Q: What does r2SCAN meta-GGA give for a (100) slab of ordered Ga<sub>0.4</sub>Al<sub>0.6</sub>As<sub>0.6</sub>Sb<sub>0.4</sub> (I-4m2) (6.2 Å thick film)?
A: The ionization potential (IP) is 5.01 eV.

Task: estimate the HISS result for the (100) surface of Mg2AgGaSe4 (I-42m) (11.9 Å film).
Answer: ionization potential (IP) 6.83 eV

Task: estimate the DFT (PBEsol) result for a (10-10) slab of BaO (P6<sub>3</sub>/mmc) (7.8 Å thick film).
Answer: ionization potential (IP) 2.85 eV
In experiments on BaO (Fm-3m), the ionisation energy is 5 eV (photoemission threshold).

Q: What does HISS give for a (100) slab of Gd<sub>2</sub>Te<sub>3</sub> (Pnma) (17.9 Å thick film)?
A: The ionization potential (IP) is 5.45 eV.

Q: What does rVV10 give for a sheet of TlHCl<sub>2</sub> (P2<sub>1</sub>/m) (1L)?
A: The ionization potential (IP) is 6.88 eV.

Task: estimate the HSE12s result for a (100) slab of CaBiS<sub>2</sub>Br (C2/m) (13.2 Å thick film).
Answer: ionization potential (IP) 6.16 eV

Q: What does mTASK give for a (010) slab of ordered In<sub>0.2</sub>Ga<sub>0.8</sub>P<sub>0.2</sub>As<sub>0.8</sub> (Imm2) (4.0 Å thick film)?
A: The ionization potential (IP) is 5.15 eV.

Task: estimate the optB88-vdW result for a (11-20) slab of RbLaSe<sub>2</sub> (R-3m) (17.6 Å thick film).
Answer: ionization potential (IP) 4.20 eV